amorphous In-Ga-Zn-O (In:Ga:Zn = 2:1:3), O atom (bonded to 2 Ga and 1 Zn; 2.43 Å from the defect) at an O vacancy (charge +2; the missing O was bonded to 3 In and 1 Ga; nearest metals In at 2.2 Å, In at 2.3 Å, In at 2.5 Å, Ga at 2.6 Å and Ga at 3.1 Å)
functional: r2SCAN
remark: such values missed their lab check; a learned potential made the glass
¹⁷O NMR quadrupolar coupling parameter C_Q: 4.57 MHz
asymmetry parameter of the nuclear quadrupole interaction: 0.57

amorphous InGaZnO<sub>4</sub> with a low mass density of 5.53 g cm⁻³, O atom (bonded to 2 In and 1 Ga; 3.10 Å from the defect) at an O vacancy holding one H (charge -1; as H on metal; the missing O was bonded to 3 In and 1 Zn; nearest metals Zn at 2.1 Å, In at 2.3 Å, In at 2.5 Å, In at 2.5 Å and In at 2.8 Å)
functional: HSE06 on r2SCAN geometries
remark: such values missed their lab check; a learned potential made the glass; it may ionize in a larger cell; metals trap two of the electrons, and in HSE06 such forms are almost never as stable as charge +1
¹⁷O NMR quadrupolar coupling parameter C_Q: 5.59 MHz

amorphous In-Ga-Zn oxide (In:Ga:Zn = 2:3:1), O atom (bonded to 1 In, 1 Ga and 2 Zn at 1.86 to 2.29 Å), defect-free, quenched sample 5
functional: r2SCAN with semicore states
remark: such values missed their lab check; a learned potential made the glass
¹⁷O NMR quadrupolar coupling parameter C_Q: 1.97 MHz

amorphous In-Ga-Zn oxide (In:Ga:Zn = 3:1:1), O atom (bonded to 3 In at 2.05 to 2.09 Å), defect-free, quenched sample 5
functional: LAK on r2SCAN geometries
remark: such values missed their lab check; a learned potential made the glass
¹⁷O NMR quadrupolar coupling parameter C_Q: 4.38 MHz